DFT results

Al2Ca3Sb4 in C2/c | r2SCAN+rVV10 | energy offset between the first and second valence bands: 0.59 eV